First-principles data

TiCoIrSn (No. 119) by GGA-PBEsol => lowest optical phonon at the zone centre (negative if imaginary) 126.5 cm⁻¹
Ca₄PbTe₅ (No. 139), pressurized to 1 GPa by r²SCAN => lowest optical phonon at the zone centre (negative if imaginary) 29.22 cm⁻¹, mean electronic relative permittivity 8.505, long-wavelength refractive index (mean over directions) 2.916
Nb₂Mo₃ (No. 166) by PET-OMAD-S (machine-learned potential) => lowest optical phonon at the zone centre (negative if imaginary) 187.9 cm⁻¹
Na₂PtSe₂ (No. 36), +2.4% [010] uniaxial strain, lateral dimensions fixed by r²SCAN => lowest optical phonon at the zone centre (negative if imaginary) 19.82 cm⁻¹